r²SCAN predicts that Al2RuCo (Fm-3m, #225) has a square root of the Fermi-surface average of v_F² of 6.90 10⁵ m/s, an a-axis plasma frequency of 5.21 eV, a plasma frequency ω_p along b of 5.21 eV and a c-axis plasma energy ħω_p of 5.21 eV.
r²SCAN predicts that Tc3FeAl8 (P4/mmm) has a square root of the Fermi-surface average of v_F² of 2.72 10⁵ m/s, an a-axis plasma frequency of 2.50 eV, a plasma frequency ω_p along b of 2.50 eV and a c-axis plasma energy ħω_p of 2.95 eV.